Formula  Space group  System  Method  Phonon frequency below which 50% of the heat is carried [cm⁻¹]  Phonon frequency below which 90% of the heat is carried [cm⁻¹]
epsilon-iron oxyhydroxide  Pmn21, no. 31  at 600 K  r2SCAN+U  109  272